Calculated properties

Q: What does rev-vdW-DF2 give for CH3CH2I* → CH2CH2I* + H* on Ir(111) precovered with 4.8 I/nm² (periodic surface cell of 1.03 square nanometres) (remark: not checked against measurements)?
A: The surface reaction energy ΔE, each adsorbate in its own cell is 0.04 eV.

Q: What does optB88-vdW//rev-vdW-DF2 give for the decomposition of chemisorbed or physisorbed SiHN(CH3)2 to surface-bound SiN(CH3)2 and H on Si/Ti-terminated Ti5Si3(0001) (remark: not checked against measurements; the program warned about an electronic state)?
A: The surface reaction energy ΔE, each adsorbate in its own cell is -0.60 eV.

Q: What does HSE06-D3(BJ)//r2SCAN+rVV10 give for the etch step (*NH)Si(CH3)3 + HF(g) → *NH2 + SiF(CH3)3(g) (HF breaking the last Si-N back bond) on (101)-oriented α-cristobalite SiO2 with 4.9 single surface silanol groups per square nanometer (lateral cell size: 1.63 nm²) (remark: not checked against measurements)?
A: The reaction energy from separated reactants to separated products is -0.55 eV, the ΔE (separated reactants → adsorbed products) is -1.11 eV and the E_des of the gaseous product is 0.56 eV.

Task: estimate the RPBE//rev-vdW-DF2 result for bond scission in Mo(CO)6* to give Mo(CO)5* and CO* on a β-Mo2N(001) slab terminated by Mo and N atoms (remark: this method puts whole depositions too far uphill).
Answer: surface reaction energy ΔE, each adsorbate in its own cell -1.34 eV